DFT results

compound & space group & functional & real relative permittivity (n² − k²) at 633 nm & absorptive part ε$_2$ of the complex permittivity for 633 nm light \\
\hline
Ba$_6$In$_2$OF & Fm$\bar{3}$m & r²SCAN+rVV10 & -0.78 & 11 \\